Calculated properties

When the gas-phase reaction YCp3(CO) → YCp3 + CO is calculated with r2SCAN-D4//PBE0-D3(BJ) (remark: not checked against measurements), the reaction enthalpy for bond cleavage at 298 K is 57.9 kJ mol⁻¹.
When the gas-phase reaction Ge(hmds)2 → Ge(hmds) + hmds (hmds: bis(trimethylsilyl)amido) is calculated with ωB97M-V//PBE0-D3(BJ) (remark: not checked against measurements), the reaction enthalpy for bond cleavage at 298 K is 350.4 kJ mol⁻¹, the ΔG (298 K, 1 bar) is 276 kJ mol⁻¹, the ΔG (500 K, 1 bar) is 224 kJ mol⁻¹ and the ΔG (700 K, 1 bar) is 174 kJ mol⁻¹.
We ran ωB97M-V//PBE0-D3(BJ) on the gas-phase reaction AsPhCl2 → AsCl2 + Ph (remark: not checked against measurements) and found that its reaction enthalpy for bond cleavage at 298 K is 300.7 kJ mol⁻¹, its ΔG (298 K, 1 bar) is 247 kJ mol⁻¹, its ΔG (500 K, 1 bar) is 209 kJ mol⁻¹ and its ΔG (700 K, 1 bar) is 171 kJ mol⁻¹.
We ran ωB97M(2)//PBE0-D3(BJ) on the gas-phase reaction TiCl3(iPr-amd) → TiCl3 + iPr-amd (iPr-amd: N,N'-diisopropylacetamidinato) (remark: not checked against measurements) and found that its reaction enthalpy for bond cleavage at 298 K is 359.7 kJ mol⁻¹.